- Mn4VO8 (space group C2/m, #12): r²SCAN magnetic moment 1.31 μB/atom